orthorhombic lithium perchlorate (Pnma, No. 62) by r2SCAN => elastic constant C<sub>11</sub> 78.6 GPa, elastic constant C<sub>12</sub> 15.1 GPa, elastic constant C<sub>13</sub> 26.4 GPa, elastic constant C<sub>22</sub> 44.4 GPa, elastic constant C<sub>23</sub> 11.5 GPa, elastic constant C<sub>33</sub> 55.2 GPa
Fe6RhSi (P4/mmm) by r2SCAN => μ<sub>0M</sub> 2.05 T, spin polarisation at the Fermi level -49 %
tetragonal Pt<sub>6</sub>RhSc (P4/mmm, No. 123) by r2SCAN => magnetic moment at the Rh site 1.04 μB
SrAl4O7 (C2/c) by r²SCAN shifted to the HSE06 gap => direct optical absorption onset E<sub>onset</sub> at 1 μm⁻¹ 6.23 eV, calculated absorption onset relative to the band gap 0.68 eV, direct optical absorption onset E<sub>onset</sub> at 10 μm⁻¹ 7.49 eV, α<sub>dir</sub>(589 nm) 0.00 per μm, photovoltaic efficiency limit of a 0.5 μm film from direct optical transitions 0.0 %